DFT results

Calculations on BiCmV6O18 [P1] with r2SCAN yield a shear modulus of elasticity of 19 GPa and a modulus of elasticity in tension of 47 GPa.
Calculations on BiTcO5 [P-1] with r2SCAN yield a shear modulus of elasticity of 13 GPa and a modulus of elasticity in tension of 31 GPa.